{"formula": "Ti2Pd2In (100) surface", "sg": "P4/mbm, tetragonal", "case": "3.7 Å thick film", "xc": "HISS", "DOS within ~0.2 eV of E_F [states/eV per atom]": 0.497}
{"formula": "ordered GaP0.625Sb0.375", "sg": "Pm, monoclinic", "case": "neutral phosphorus on the gallium site (P_Ga) (site 7 of 8), 32-atom cell, μ_i = μ_i(pure element)", "xc": "r2SCAN+rVV10+SOC", "remark": "doubtful: it includes the strain energy of another functional's geometry", "formation enthalpy [eV]": 1.83}